First-principles data

When tetragonal Si7S4 in #121 is calculated with r2SCAN meta-GGA, the formation enthalpy is -0.33 eV/atom.